1. CdPbSSe (P63mc), (10-10) face, 3.6-Å-thick slab: HSE06@PBE calculated band gap 2.09 eV
2. zincblende AlP, (110) face, 11.6-Å-thick slab: DFT-HSE06 calculated lowest direct band-gap energy E_dir 2.407 eV [measured: bulk AlP (F-43m): smallest direct gap = 3.62 eV]